Simulation summary

CuNiZr$_{2}$ in P2$_{1}$/m, (10$\bar{1}$) surface, spin-restricted / r²SCAN / surface energy per unit area: 1.6 J m-2
Ga$_{3}$LaCaO$_{7}$ in Cmm2, (311) surface / r²SCAN / surface energy per unit area: 1.1 J m-2
Ag2CdSiO4 in I-4, (301) surface / r²SCAN / surface energy per unit area: 0.7 J m-2
Ga$_{3}$AuMg$_{3}$ in C2/m, (11$\bar{4}$) surface / r²SCAN / surface energy per unit area: 0.8 J m-2